Calculated properties

HISS predicts that the neutral $\mathrm{Zr_{Sn}}$ defect in Zr$_{6}$MnSn$_{2}$ (P-62m) (simulation box of 27 atoms) has a mean density of states in a window of roughly ±0.4 eV centred on E$_{F}$ of 0.783 states/eV per atom.
DFT (LDA) predicts that Ca3Hg2As3P (Cm) has a mean density of states in a window of roughly ±0.4 eV centred on E$_{F}$ of 0.132 states/eV per atom.